1. monoclinic Ti2WSiO8 (space group Pm, No. 6): r2SCAN density of states within about 0.4 eV of the Fermi level 0.327 states/eV per atom
2. 1T-CrTe2 (space group P-3m1): optB88-vdW (remark: without LO-TO splitting) highest zone-center phonon frequency 218 cm⁻¹
3. orthorhombic Pd2GeSi (space group Pmn2_1, No. 31): SevenNet-l3i5 (machine-learned potential) volume 15.9 Å³ per atom
4. L12 Al3Lu (space group Pm-3m, No. 221), same cell size and shape as LuGa3: PBE mean distance to the nearest neighbour 2.983 Å, mean distance from the Al site to its 12 nearest neighbours 2.983 Å